{"formula": "diffusion of the Si self-interstitial along the coincidence interface of C54 TiSi2(001) with N-terminated wurtzite AlN(000-1)", "case": "matched at 4:9 surface cells, rotated by 0.1°, AlN strained by 2.5% and 1.9%, with a the shortest axis and c the longest", "xc": "PBEsol", "remark": "the same calculation in r2SCAN missed its lab check; an idealized interface", "segregation energy from the same defect in bulk TiSi2 (negative if bound) [eV]": -2.89}